We ran ωB97X-D3(BJ) on the protolytic cleavage of a ligand from PtF6 by (CH3)2NNH2 yielding Pt(CH3N(CH3)NH)F5 and HF in the gas phase and found that its distance between the newly bonded Pt and N atoms in the first product is 1.93 angstrom, its Mayer bond order (MBO) of the newly formed Pt–N bond in the first product is 0.92, its Hirshfeld charge of Pt in the first product is 0.72 e, its length of the new hydrogen–fluorine bond in the second reaction product is 0.93 angstrom and its second-product Mayer bond order for the newly created H–F bond is 0.97.